Calculated properties

## V$_2$C (#164)
DFT-PBEsol results
modulus of elasticity in shear: 78 GPa
elastic modulus (E): 210 GPa